A surface Hf atom (bonded to 6 O, and to F of the adsorbate; 1.0 Å below the adsorbate-free surface's top heavy atom; Hf-O 2.06 to 2.27 Å, Hf-adsorbate F 1.99 Å; one of 2 alike) beside reacted NF3 (split into NO (with O from the slab, on O) and 3 × F (on Hf)) on hydroxylated monoclinic HfO2(001) surface (7.6 bridging OH/nm²) (coverage 0.95 per nm²) was studied in r²SCAN ΔSCF on r²SCAN+rVV10 geometries (remark: its lab check passed, but had no case like this; its calibration, in a metal, may not carry over; other products may be lower; less sure for a transition metal in a compound), where its binding energy E_b of the hafnium 4f7/2 level with respect to the vacuum level of the surface without adsorbates (calibrated to one measured line) equals 21.88 eV.
The ligand transfer F* + Al(CH3)3 → CH3* + AlF(CH3)2, which hands CH3 to a top In atom (originally bonded to 3 O and 3 F; already with 1 CH3 in place of as many F) on F-terminated bixbyite In2O3(111) (3.4 F nm⁻²) (1.78 nm² cell) was studied in ωB97M-V//r²SCAN+rVV10 (remark: r2SCAN+rVV10 missed its lab check on barriers; a higher saddle may lie on the way; other bonds change too; the barrier may be largely the molecule's release from another site), where its energy of the TS referenced to the separated reactants equals -0.36 eV and its reverse barrier from the adsorbed products equals 2.36 eV.
Within rev-vdW-DF2, a bilayer of GaSe-type Ga2SeTe (Se-Ga-Ga-Te from the bottom) on SnSe2 in AbC CaaC stacking (sites lettered from the bottom, anions in capitals, strained to a common lattice) (remark: not checked against measurements; rough, as the gap is nearly or fully closed) is found to have an electrostatic potential step Δφ across the slab (vacuum above minus below) of 505.7 mV.
A Zn atom (bonded to 4 O; 3.81 Å from the defect) at an O vacancy (charge +2; the missing O was bonded to 2 In and 2 Zn; nearest metals Zn at 2.3 Å, Zn at 2.3 Å, In at 2.7 Å, In at 3.0 Å and Zn at 3.0 Å) in non-crystalline In-Zn oxide of metal composition In:Zn = 1:2 was studied in LAK on r²SCAN geometries (remark: such values missed their lab check; a learned potential made the glass), where its ⁶⁷Zn NMR quadrupolar coupling parameter C_Q equals 21.2 MHz.